Simulation summary

We ran HSE06 on r²SCAN geometries on an O atom (bonded to 1 In and 3 Zn; 3.80 Å from the defect) at an O vacancy (charge 0; the missing O was bonded to 2 In and 1 Zn; nearest metals Zn at 1.2 Å, In at 1.9 Å, In at 2.1 Å, Zn at 3.2 Å and Zn at 3.4 Å) in a-In-Zn-O (cation ratio In:Zn = 1:3) (remark: such values missed their lab check; a learned potential made the glass; the sign means little, as η is near 1) and found that its ¹⁷O quadrupolar coupling constant C_Q is 1.47 MHz. When scandium-doped ZrO2 in the polar Pca2_1 phase, Sc on 12.5% of cation sites with compensating V_O on 3.12% of O sites ((001) epitaxial film, biaxial strain of +2%, alloy modelled by one Zr28Sc4O62 SQS, spatially uniform switching via a tetragonal structure) is calculated with r2SCAN (remark: not checked against measurements; the polar phase is strongly distorted; the tetragonal structure is distorted), the energy difference between the reversed and initial states at fixed dopant positions is 3.7 meV per formula unit and the P_s = ΔP/2 along the c axis is 32.0 μC/cm². When CH2CCH surface species on a Ni2Al3(10-11) slab with aluminum termination is calculated with r²SCAN+rVV10//rev-vdW-DF2 (remark: the same calculation in rev-vdW-DF2 missed its lab check), the formation energy w.r.t. CH4(g) + H2(g) is 2.79 eV. We ran r²SCAN+rVV10 on an N atom (bonded to 2 C and Hf) of intact adsorbed HfCp(NMe2)3 on bare Rh(111) (coverage 1.01 per nm²) (remark: partly dissociated, with a bond stretched by over 18%) and found that its d(N–C) is 1.45 Å, its d(N–Hf) is 2.11 Å and its perpendicular height above the outermost heavy atom of the adsorbate-free substrate is 4.5 Å. We ran r²SCAN+rVV10 on an O atom (bonded to C, and to Si of the surface) of intact adsorbed HCHO on bare NiSi(010), in the setting Pnma, whose b is the shortest axis (coverage 0.89 per nm²) (remark: the thin slab distorts; the surface is metastable, as it has a lower form) and found that its d(O–C) is 1.44 Å, its d(O–Si_surf) is 1.66 Å and its perpendicular height above the outermost heavy atom of the adsorbate-free substrate is 1.5 Å. We ran r²SCAN+rVV10 on initially bare Ir(100), after adsorbing 13.6 I per nm² (1.18 nm² cell) (remark: a rebuilt layer, which a real surface needn't reach) and found that its number of back bonds broken in the simulation cell is 16. We ran HSE06 on interstitial gold in cadmium telluride (CdTe) (remark: a lower state may be missing; this method missed its lab check) and found that its most positive stable charge is 1 e and its lowest stable charge state q is 0.00 e. We ran PBEsol ΔSCF on r²SCAN+rVV10 geometries on a C atom (bonded to 3 C and Hf; one of 2 alike) of intact adsorbed Hf(MeCp)2Me(OMe) on bare Mo(110) (coverage 0.65 per nm²) (remark: its lab check passed, but had no case like this; partly dissociated, with a bond stretched by over 18%; at best metastable, as a reacted form is lower) and found that its E_B(C 1s) (E_F = 0, calibrated to one experimental line) is 285.10 eV.